* ordered Mg0.5Zn0.5Al2O4 (space group R3m, No. 160): DFT-PBEsol mean electron effective mass 0.36 m_e